N on O's site near the interface of amorphous Al2O3 on amorphous InGaZn4O7, 0.3 Å into the amorphous Al2O3 from interface 1, at a site bonded to 1 Al + 1 Ga + 2 Zn, Fermi level at the VBM of amorphous InGaZn4O7, against N2 molecules and O2 molecules by HISS (remark: one site in one model; includes a wider rearrangement of the stack; not converged with the cell's size; an unsure charge correction; not checked against measurements) => formation energy (charge +5) -2.79 eV
amorphous Ga2O3, Ga atom (bonded to 5 O; 3.19 Å from the defect) at an O vacancy holding one H (charge +1; as H on metal; the missing O was bonded to 3 Ga; nearest metals Ga at 1.9 Å, Ga at 2.1 Å, Ga at 2.1 Å, Ga at 3.0 Å and Ga at 3.2 Å) by LAK on r²SCAN geometries (remark: such values missed their lab check; a learned potential made the glass) => quadrupole coupling C_Q of ⁷¹Ga 16.9 MHz